Task: estimate the optB88-vdW//rev-vdW-DF2 result for CH3NCO* dissociation into CH3N* and CO* on Ru(10-11) (remark: the same calculation in rev-vdW-DF2 missed its lab check).
Answer: activation barrier from the adsorbed reactant 0.43 eV and energy of the transition state relative to the gas-phase reactant -1.72 eV